r2SCAN molecular dynamics gives the recoil ejection of Ti from the surface of initially bare TiN(100), then modified (added O: 8.4 per nm²) (kick along the outward normal to the Ti atom, which has 1 Ti-N and 4 Ti-O bonds to the surface and lies 0.25 Å below the highest atom, 0.71 nm² cell at 0 K, one trajectory after a recoil of 19.31 eV) a max. Ti restoring force of 8.30 eV/Å, an outward normal displacement of Ti at peak force of 1.43 Å, a polar emission angle as the Ti comes clear of the surface of 7 °, a lateral KE of the ejected Ti as it comes clear of 0.02 eV, a kinetic energy of the substrate when Ti clears the surface of 2.03 eV and a largest displacement of any substrate atom when the titanium atom breaks free of the surface of 1.10 Å.